Calculated properties

According to r²SCAN with semicore states, a Zn atom (bonded to 4 O at 1.97 to 2.00 Å) in a-GaZnO (Ga:Zn = 1:2) (defect-free, quenched sample 6) (remark: such values missed their lab check; a learned potential made the glass) has a ⁶⁷Zn quadrupole coupling C_Q (eQV_zz/h) of -14.2 MHz.
At the HSE06 on r²SCAN geometries level, a Zn atom (bonded to 4 O; 3.48 Å from the defect) at interstitial H (charge -1; as H on metal; nearest metals Zn at 1.6 Å, Zn at 1.7 Å, Zn at 3.1 Å, Zn at 3.5 Å and Ga at 3.5 Å) in a-GaZnO (Ga:Zn = 1:5) (remark: such values missed their lab check; a learned potential made the glass; usually not the lowest form at this charge; includes a lasting rearrangement of the glass) shows a ⁶⁷Zn quadrupole coupling C_Q (eQV_zz/h) of 29.2 MHz.
At the LAK on r²SCAN geometries level, a Zn atom (bonded to 5 O at 2.01 to 2.22 Å) in a-InZnO (In:Zn = 1:2) (defect-free, quenched sample 5) (remark: such values missed their lab check; a learned potential made the glass) shows a ⁶⁷Zn quadrupole coupling C_Q (eQV_zz/h) of 24.8 MHz.
According to r²SCAN with semicore states, a Zn atom (bonded to 4 O at 1.91 to 2.05 Å) in amorphous Ga-Zn oxide (Ga:Zn = 1:1) (defect-free, quenched sample 3) (remark: such values missed their lab check; a learned potential made the glass) has a ⁶⁷Zn quadrupole coupling C_Q (eQV_zz/h) of -25.3 MHz.
At the LAK on r²SCAN geometries level, a Zn atom (bonded to 4 O; 2.53 Å from the defect) at an O vacancy (charge +2; the missing O was bonded to 1 In and 3 Zn; nearest metals Zn at 1.7 Å, Zn at 1.9 Å, Zn at 2.5 Å, In at 2.7 Å and Zn at 3.3 Å) in a-InZnO (In:Zn = 1:5) (remark: such values missed their lab check; a learned potential made the glass; includes a lasting rearrangement of the glass) shows a ⁶⁷Zn quadrupole coupling C_Q (eQV_zz/h) of 13.7 MHz.
At the r²SCAN with semicore states level, a Zn atom (bonded to 4 O at 1.89 to 2.04 Å) in a-InZnO (In:Zn = 1:3) (defect-free, quenched sample 6) (remark: such values missed their lab check; a learned potential made the glass) shows a ⁶⁷Zn quadrupole coupling C_Q (eQV_zz/h) of 23.9 MHz.
According to HSE06 on r²SCAN geometries, a Zn atom (bonded to 4 O; 3.08 Å from the defect) at an O vacancy holding one H (charge +1; as H on metal; the missing O was bonded to 1 In and 3 Zn; nearest metals In at 1.8 Å, Zn at 2.1 Å, Zn at 2.3 Å, Zn at 3.1 Å and Zn at 3.3 Å) in a-InZnO (In:Zn = 1:1) (remark: such values missed their lab check; a learned potential made the glass; includes a lasting rearrangement of the glass) has a ⁶⁷Zn quadrupole coupling C_Q (eQV_zz/h) of 50.5 MHz.
At the LAK on r²SCAN geometries level, a Zn atom (bonded to 4 O; 2.90 Å from the defect) at an O vacancy (charge +2; the missing O was bonded to 3 In and 1 Zn; nearest metals In at 2.2 Å, In at 2.4 Å, Zn at 2.7 Å, In at 2.7 Å and Zn at 2.9 Å) in amorphous In-Ga-Zn oxide (In:Ga:Zn = 3:1:1) (remark: such values missed their lab check; a learned potential made the glass) shows a ⁶⁷Zn quadrupole coupling C_Q (eQV_zz/h) of 20.8 MHz.
According to HSE06 on r²SCAN geometries, a Zn atom (bonded to 5 O; 3.24 Å from the defect) at interstitial H (charge -1; as H on metal; nearest metals In at 1.8 Å, Ga at 2.2 Å, Zn at 2.6 Å, Zn at 2.7 Å and Ga at 2.9 Å) in non-crystalline In–Ga–Zn oxide with [In]:[Ga]:[Zn] = 5:1:6 (remark: such values missed their lab check; a learned potential made the glass; usually not the lowest form at this charge) has a ⁶⁷Zn quadrupole coupling C_Q (eQV_zz/h) of 13.4 MHz.
According to DFT-r2SCAN, a Zn atom (bonded to 3 O; 3.90 Å from the defect) at an O vacancy holding one H (charge -1; as H on metal; the missing O was bonded to 1 In, 1 Ga and 1 Zn; nearest metals Ga at 1.5 Å, In at 1.9 Å, Zn at 2.4 Å, Ga at 3.4 Å and Ga at 3.6 Å) in non-crystalline In–Ga–Zn oxide with [In]:[Ga]:[Zn] = 2:1:1 (remark: such values missed their lab check; a learned potential made the glass; it may ionize in a larger cell; metals trap two of the electrons, and in HSE06 such forms are almost never as stable as charge +1) has a ⁶⁷Zn quadrupole coupling C_Q (eQV_zz/h) of 51.5 MHz and an asymmetry parameter of the nuclear quadrupole interaction of 0.57.
At the DFT-r2SCAN level, a Zn atom (bonded to 5 O; 2.53 Å from the defect) at interstitial H (charge -1; as a hydroxyl; nearest metals In at 2.3 Å, In at 2.5 Å, Zn at 2.5 Å, Zn at 2.6 Å and Zn at 2.7 Å) in non-crystalline In–Ga–Zn oxide with [In]:[Ga]:[Zn] = 2:1:3 (remark: such values missed their lab check; a learned potential made the glass; metals trap two of the electrons, and in HSE06 such forms are almost never as stable as charge +1) shows a ⁶⁷Zn quadrupole coupling C_Q (eQV_zz/h) of 12.5 MHz and an asymmetry parameter of the nuclear quadrupole interaction of 0.48.
According to HSE06 on r²SCAN geometries, a Zn atom (bonded to 4 O; 3.71 Å from the defect) at an O vacancy (charge 0; the missing O was bonded to 1 In, 1 Ga and 1 Zn; nearest metals In at 2.3 Å, Zn at 2.3 Å, Ga at 2.6 Å, Ga at 2.6 Å and Zn at 3.2 Å) in amorphous In-Ga-Zn oxide (In:Ga:Zn = 1:4:1) (remark: such values missed their lab check; a learned potential made the glass; it may ionize in a larger cell; includes a lasting rearrangement of the glass; the sign means little, as η is near 1) has a ⁶⁷Zn quadrupole coupling C_Q (eQV_zz/h) of 23.4 MHz.
According to HSE06 on r²SCAN geometries, a Zn atom (bonded to 5 O; to 4 O without the defect; 2.45 Å from the defect) at interstitial H (charge -1; as a hydroxyl; nearest metals Zn at 2.5 Å, Ga at 2.5 Å, Zn at 2.5 Å, Ga at 2.7 Å and Zn at 3.0 Å) in amorphous In-Ga-Zn oxide (In:Ga:Zn = 1:3:6) (remark: such values missed their lab check; a learned potential made the glass; metals trap two of the electrons, and in HSE06 such forms are almost never as stable as charge +1; includes a lasting rearrangement of the glass) has a ⁶⁷Zn quadrupole coupling C_Q (eQV_zz/h) of 21.6 MHz.